TiPt₂SSe₅ [No. 8] by HSE06+D3(BJ) → calculated bandgap 0.79 eV